{"formula": "BaCuAl2", "sg": "R-3m", "xc": "r2SCAN-L", "formation enthalpy [eV per atom]": -0.27}
{"formula": "tetragonal ordered Cd0.25Hg0.5Zn0.25Te", "sg": "I-4, No. 82", "xc": "DFT-PBEsol", "remark": "without LO-TO splitting", "highest phonon wavenumber at q = 0 (without LO–TO splitting) [cm^-1]": 174}
{"formula": "cubic CuBC4N4 (copper(I) tetracyanoborate)", "sg": "P-43m, No. 215", "xc": "DFT-PBEsol", "remark": "without LO-TO splitting", "highest phonon wavenumber at q = 0 (without LO–TO splitting) [cm^-1]": 2266}
{"formula": "CuPt-ordered GaAlAs2", "sg": "R3m", "case": "at 1 GPa", "xc": "DD-RSH-CAM", "theoretical minimum direct energy gap [eV]": 1.855}
{"formula": "In4PAs2Sb", "sg": "P-42m", "xc": "GFN1-xTB (tight binding)", "V/N [Å^3/atom]": 29.2}
{"formula": "hexagonal Li2Ca2SbBi", "sg": "P-6m2, No. 187", "xc": "optB88-vdW", "compression modulus [GPa]": 36}
{"formula": "tetragonal LiO (lithium peroxide)", "sg": "P4_2/mmc, No. 131", "case": "same cell size and shape as AgO", "xc": "DFT-PBEsol", "mean NN distance [Å]": 2.117, "mean bond length between the Li site and its 4 nearest neighbours [Å]": 2.117}
{"formula": "tetragonal HfTiAgCu", "sg": "P4mm, No. 99", "xc": "DFT (LDA)", "electronic DOS in a window of about ±0.2 eV centered on the Fermi energy [states/eV per atom]": 0.558, "average v_F [10⁵ m/s]": 4.301}
{"formula": "triclinic CaMg2Al2Se6", "sg": "P1, No. 1", "xc": "B3PW91", "remark": "doubtful: the cell and its end members may not have kept one structure", "energy of mixing ΔE_mix (reference states: Mg3Al2Se6 and Ca3Al2Se6, both in space group R3) [meV atom⁻¹]": 14.05}
{"formula": "rhombohedral Sr2PdCu", "sg": "R3m, No. 160", "case": "(11-20) in-plane biaxial strain of -2%", "xc": "DFT-PBEsol", "remark": "without LO-TO splitting", "highest phonon wavenumber at q = 0 (without LO–TO splitting) [cm^-1]": 207}
{"formula": "trigonal ordered Rb0.5K1.5NaAs", "sg": "P3m1, No. 156", "case": "-1% uniaxial deformation along [11-20]", "xc": "DFT-HSE06", "lattice constant a [Å]": 5.360, "lattice constant c [Å]": 10.83, "mass density [g/cc]": 2.471, "mean NN distance [Å]": 3.291, "shortest As–neighbor distance in the first coordination shell [Å]": 3.070, "distance from arsenic to the furthest atom in its first coordination sphere [Å]": 3.113}
{"formula": "cubic SbRh3", "sg": "Pm-3m, No. 221", "case": "(001) in-plane biaxial strain of +2.4%", "xc": "PBEsol+SOC", "remark": "without LO-TO splitting", "highest phonon wavenumber at q = 0 (without LO–TO splitting) [cm^-1]": 228}